We ran r²SCAN+rVV10 on LaMnInSe$_3$ (Pnma) and found that its 5d orbital population per La atom (occupied states) is 1.8, its 4f orbital population per La atom (occupied states) is 0.2, its centroid of the occupied La 4f PDOS (E$_{VBM}$ = 0) is -1.68 eV, its 3d orbital population per Mn atom (occupied states) is 5.3, its centroid of the occupied Mn 3d PDOS (E$_{VBM}$ = 0) is -3.03 eV and its 5s orbital population per In atom (occupied states) is 1.9.